First-principles data

formula, case, method, remark, result
ligand substitution reaction [In(C6H5N3)(H2O)5]³⁺ + C6H5N3 → [In(C6H5N3)2(H2O)4]³⁺ + H2O in water, "ligand, in any protonation state: benzotriazole", PBE0-D3(BJ)/SMD//B3LYP-D4 with no outer waters, the same calculation in ωB97M-V/SMD missed its lab check; the method's mean absolute error on like measurements is 10.0 log units, lg K for complex formation at 25 °C 1.7
gaseous Rh(hfac), name: (hexafluoroacetylacetonato)rhodium, G0W0@ωB97X-D3(BJ)//ωB97X-D3(BJ), not checked against measurements; a ground state's spin is unsure, "binding energy of the occupied level numbered 7 from the HOMO, degenerate sets counted once 10.3 eV; binding energy of the occupied level numbered 8 from the HOMO, degenerate sets counted once 10.7 eV; binding energy of the occupied level numbered 9 from the HOMO, degenerate sets counted once 11.2 eV; binding energy of the occupied level numbered 10 from the HOMO, degenerate sets counted once 11.9 eV; binding energy of the occupied level numbered 11 from the HOMO, degenerate sets counted once 12.1 eV; binding energy of the occupied level numbered 12 from the HOMO, degenerate sets counted once 12.4 eV"